Calculated properties

DFT-HSE06 gives BaRuVO6 (P312) a theoretical direct gap E_g^dir of 2.29 eV.
DFT-r2SCAN gives the yttrium palladium germanide Y₃Pd₂₀Ge₆ (Fm-3m, cubic) a ΔE_f of -0.7 eV per atom.
DFT-r2SCAN predicts that TiP₃TeO₁₂ (R3c, rhombohedral) has a V_zz at the Te nucleus of 1.29 ×10²¹ V/m² and a η of the EFG at Te of 0.00.
r²SCAN+rVV10 gives CsRb3Hg4Br12 (R32) a mean atomic volume of 46 Å3/atom.